Computed values

O vacancy near the interface in HfO₂/SiO₂/Si(001), Si(001)/a-SiO₂, lower interface (#4), 2.6 Å into the SiO₂, bonded to 2 Si by DFT-HSE06 (remark: one site in one model) → net spin moment of the cell at charge +1 1 μB, nearest Si–Si spacing across the vacancy for q = +1 4.92 angstrom, maximum on-site spin moment from Hirshfeld partitioning, on Si, charge state +1 0.65 μB
Se-site F in free-standing GaSe single layer by DFT-HSE06 (remark: such sites, shapes and spins missed their lab check) → N_↑ − N_↓ (q = -1) 0.0 μB, d_min(F–Ga) in charge state -1 1.87 angstrom, Bader charge of the F atom in charge state -1 -0.81 e
O vacancy in the near-interface region of crystalline monoclinic HfO₂(001) on amorphous SiO₂, 0.5 Å into the monoclinic HfO2 from interface 2, at a site bonded to 2 Hf + 1 Si by DFT-HSE06 (remark: one site in one model) → net spin moment of the cell at charge +2 0.00 μB, shortest distance between neighbouring atoms across the vacancy, Si-Hf, charge state +2 3.97 angstrom
W_Ga-H complex near the a-Al₂O₃/a-InGaZnO₄ interface, at a depth of 2.4 Å in amorphous InGaZnO₄ from interface 1 by DFT-HSE06 (remark: one site in one model) → net spin moment of the cell at charge +4 0.00 μB
complex of W_S and an adjacent in-plane V_S in a free-standing 2H-phase WS₂ monolayer by DFT-HSE06 (remark: such sites, shapes and spins missed their lab check) → N_↑ − N_↓ (q = +1) 1 μB, N_↑ − N_↓ (q = 0) 0.0 μB, N_↑ − N_↓ (q = -1) 1 μB
vacant O site near the boundary between non-crystalline SiO₂ and non-crystalline InGaZnO₄ (model 2), 5.2 Å deep in the a-InGaZnO₄ layer measured from interface 1, bonded to 1 Ga, 1 In and 2 Zn by DFT-HSE06 (remark: one site in one model) → net spin moment of the cell at charge +2 0.00 μB, shortest distance between neighbouring atoms across the vacancy, Ga-Zn, charge state +2 3.48 angstrom
V_O–2H complex near the a-Al₂O₃/bixbyite In₂O₃(001) interface, in the bixbyite In₂O₃ region, d = 4.7 Å from interface 1 by DFT-HSE06 (remark: one site in one model; the passivant doesn't stay bonded at the defect) → net spin moment of the cell at charge +4 0.00 μB
Ga dangling bond (backed by three N) with Si in place of the Ga near the interface of SiO2 on the polar faces of GaN, 0.6 Å from the SiO₂/Ga-face GaN(0001) interface (interface 1), on the GaN side by DFT-HSE06 (remark: one site in one model) → net spin moment of the cell at charge +2 0.00 μB, nearest-neighbor distance of the Si atom, to N, charge state +2 1.691 angstrom, IAO charge on the silicon atom (q = +2) 1.49 e
vacancy of N beside a vacancy of N in free-standing monolayer h-BN by DFT-HSE06 (remark: such sites, shapes and spins missed their lab check) → N_↑ − N_↓ (q = +2) 0.0 μB, N_↑ − N_↓ (q = +1) 1 μB, N_↑ − N_↓ (q = 0) 0.0 μB, N_↑ − N_↓ (q = -1) 1 μB
N substituting for S in free-standing monolayer 1T-PtS₂ by DFT-HSE06 (remark: such sites, shapes and spins missed their lab check) → N_↑ − N_↓ (q = -1) 0.0 μB, d_min(N–Pt) in charge state -1 2.12 angstrom, Bader charge of the N atom in charge state -1 -0.74 e
Si dangling bond (three Si back bonds) near the interface of ZrO₂/SiO₂/Si(001), in the silicon, 0.6 Å away from interface 1 with SiO₂, top (001) face by DFT-HSE06 (remark: one site in one model) → net spin moment of the cell at charge +1 0.00 μB, closest-neighbor bond length of the Si atom, to another Si, charge state +1 2.301 angstrom, IAO charge on the silicon atom (q = +1) 0.18 e
Ta_Mo in free-standing monolayer 2H-MoS₂ under 2% biaxial tensile strain by DFT-HSE06 (remark: such sites, shapes and spins missed their lab check) → N_↑ − N_↓ (q = +1) 0.0 μB, d_min(Ta–S) in charge state +1 2.45 angstrom, Bader charge of the Ta atom in charge state +1 1.93 e, N_↑ − N_↓ (q = 0) 1 μB, d_min(Ta–S) in charge state 0 2.45 angstrom, Bader charge of the Ta atom in charge state 0 1.92 e
V_O–F complex near the a-Al₂O₃/a-In₃GaZn₂O₈ interface, at a depth of 2.6 Å in amorphous In₃GaZn₂O₈ from interface 1 by DFT-HSE06 (remark: one site in one model) → net spin moment of the cell at charge +1 0.00 μB, nearest-neighbor distance of the F atom, to In, charge state +1 2.112 angstrom, IAO charge on the fluorine atom (q = +1) -0.54 e
interstitial O near the interface of SiO2 on Si(110), 0.7 Å into the Si from interface 1, bonded to 2 Si at charge 0 by DFT-HSE06 (remark: one site in one model) → net spin moment of the cell at charge 0 0.00 μB, nearest-neighbor distance of the O atom, to Si, charge state 0 1.606 angstrom, IAO charge on the oxygen atom (q = 0) -0.91 e
interstitial H at the interfaces of Si₃N₄ on both polar surfaces of GaN, 5.4 Å into the GaN from interface 2, the N face, (000-1), of GaN against Si3N4, bonded to 1 Ga + 1 N at charge +1, bonded to 3 Ga at charge -1 by DFT-HSE06 (remark: one site in one model) → net spin moment of the cell at charge -1 0.00 μB, nearest-neighbor distance of the H atom, to Ga, charge state -1 1.797 angstrom, IAO charge on the hydrogen atom (q = -1) -0.24 e
one H atom on free-standing pristine hexagonal bilayer SiO2, where it lands by r2SCAN+rVV10 → total magnetization 1 μB
near-interfacial Si atom occupying one C site in a stack of SiO₂ on the polar planes of 4H-SiC, 4H-SiC(0001̄) C face against SiO₂, interface 2, 0.4 Å into the 4H-SiC, 4 Si nearest neighbours by DFT-HSE06 (remark: one site in one model) → net spin moment of the cell at charge -2 0.00 μB, closest-neighbor bond length of the Si atom, to another Si, charge state -2 2.205 angstrom, IAO charge on the silicon atom (q = -2) -0.36 e
Ge dangling bond back-bonded to two Ge and one O near the GeO₂/Ge(001) interface, z = 0.8 Å into Ge, with z = 0 at interface 1 by DFT-HSE06 (remark: one site in one model) → net spin moment of the cell at charge +1 0.00 μB, nearest-neighbor distance of the Ge atom, to O, charge state +1 1.728 angstrom, IAO charge on the germanium atom (q = +1) 0.78 e
O vacancy near the interface, SiO₂ on Si₃N₄, 2-coordinated site (all Si) in amorphous SiO₂, 2.7 Å away from interface 1 by DFT-HSE06 (remark: one site in one model) → net spin moment of the cell at charge +1 1 μB, nearest Si–Si spacing across the vacancy for q = +1 4.32 angstrom, maximum on-site spin moment from Hirshfeld partitioning, on Si, charge state +1 0.69 μB
F on P's site in free-standing monolayer phosphorene by DFT-HSE06 (remark: such sites, shapes and spins missed their lab check) → N_↑ − N_↓ (q = 0) 0.0 μB, d_min(F–P) in charge state 0 1.60 angstrom, Bader charge of the F atom in charge state 0 -0.84 e, N_↑ − N_↓ (q = -1) 1 μB, d_min(F–P) in charge state -1 1.61 angstrom, vertical height of F above the outermost atomic layer of the monolayer, charge state -1 0.69 angstrom
O vacancy with added NH near the interface of amorphous Al₂O₃ on amorphous InGaZn₄O₇, at a depth of 0.1 Å in amorphous Al₂O₃ from interface 1 by DFT-HSE06 (remark: one site in one model; the passivant doesn't stay bonded at the defect) → net spin moment of the cell at charge 0 0.00 μB
one excess La atom in hydrogenated a-Si with 10% H, charge +1 e, most stable site in each amorphous cell, cell-averaged by DFT-r2SCAN (remark: a learned potential made the glass) → total magnetisation 0 μB
Si vacancy near the Si₄O₅N₂/Si(001) interface, 1.8 Å into Si from interface 2, 4-fold Si-coordinated site by DFT-HSE06 (remark: one site in one model) → net spin moment of the cell at charge -2 0.00 μB, nearest Si–Si spacing across the vacancy for q = -2 3.33 angstrom
oxygen vacancy near the a-HfO₂/a-In₂O₃ interface, mixed Hf/In coordination (1 Hf, 2 In), 0.5 Å inside a-In₂O₃ from interface 2 by DFT-HSE06 (remark: one site in one model) → net spin moment of the cell at charge +2 0.00 μB, shortest distance between neighbouring atoms across the vacancy, Hf-In, charge state +2 4.43 angstrom